## hexagonal pentatitanium trisilicide, Be interstitial
r2SCAN meta-GGA results
Be binding energy (one added atom): -0.83 eV
change in cell volume induced by one extra beryllium atom: 7.5 Å3
Be-induced change in net cell magnetic moment (one atom added): 0.22 μ_B

## ordered Sr0.5Ca0.5O2 (C2, monoclinic)
r2SCAN meta-GGA results
net magnetic moment μ: 0.00 Bohr magnetons per atom

## PrIr2Zn4 (P42/mnm)
r2SCAN meta-GGA results
bulk modulus K: 123 GPa

## YCoBN (P4/nmm, tetragonal)
r2SCAN meta-GGA results
shear modulus μ: 119 GPa
Young modulus: 300 GPa